Simulation summary

Crystal	Space group	Functional	Remark	Result
ordered Hf0.75Zr0.25O2	Amm2	PBEsol	doubtful	hole mass (harmonic mean over directions) 1.337 m_e
AgZrS2	R3m	LDA	-	volume 18 Å³/atom